DFT results

GGA-PBEsol predicts that TiWAlC in P63mc has a resistivity at 300 K of 21.9 μΩ cm.
r²SCAN predicts that HfNbC₂ in P6̄m2 has a resistivity times mean free path, ρλ (along c) of 19.10 10⁻¹⁶ Ω m².